(100)-oriented SrCa₂Ga₂ surface (I4/mmm), 14.5 Å thick; HSEsol (remark: doubtful: it includes the strain energy of another functional's geometry); surface energy: 0.56 J/m²
(110)-oriented inverse Heusler Mn₂CoGa surface (F-43m), 6.0 Å thick; N12 (remark: doubtful: it includes the strain energy of another functional's geometry); surface energy: 2.64 J/m²